Calculated properties

Formula	Symmetry	Case	Method	Remark	Result
Sr2ZrSnO6(010) surface	P21/c	11.5-Å-thick slab	PBEsol	-	specific surface energy 1.30 J/m²
TaWSe4	Pmma	nanosheet, 2L	LDA	-	WF 5.72 eV
YSc3Al2N6	Pm	-	r2SCAN	doubtful: it includes the strain energy of another functional's geometry	ΔEf -1.76 eV atom⁻¹
V5Cr(10-10) surface	P63/mmc	12.8-Å-thick slab	r2SCAN+rVV10	-	WF 4.36 eV
Sn8As6SeS	Immm	-	r2SCAN	-	V/N 24.2 Å³ per atom
FeCoNi3	I4mm	(100) surface, 3.7 Å film	PBEsol	-	electronic DOS in a window of about ±0.2 eV centered on the Fermi energy 1.424 states/eV per atom; spin polarisation near the Fermi level -76.23 %; largest local magnetic moment (spin contribution) 2.825 Bohr magnetons
HgZn5Se2Te4	P3	-	PBEsol	-	incompressibility 52 GPa
Ni3Au2CuSn6(10-10) surface	P-3m1	3.5-Å-thick slab	PBEsol	-	electronic DOS in a window of about ±0.2 eV centered on the Fermi energy 0.618 states/eV per atom
La5B2N4O2	P-1	neutral La vacancy (6-fold site), 26-atom cell	r2SCAN	-	electronic DOS in a window of about ±0.4 eV centered on the Fermi energy 0.149 states/eV per atom
Ti4NbGa3	I4/mcm	-	SevenNet-l3i5 (machine-learned potential)	-	lowest zone-centre optic mode frequency (negative when imaginary) 52.82 1/cm
TaCuGa2	P4/mmm	substitutional Mo impurity at the Ta site, 1/8 substitution	PBEsol	-	electronic DOS in a window of about ±0.4 eV centered on the Fermi energy 0.301 states/eV per atom
Mg3PtAu2(110) surface	P4/mmm	9.0-Å-thick slab	WC	doubtful	electronic DOS in a window of about ±0.2 eV centered on the Fermi energy 0.392 states/eV per atom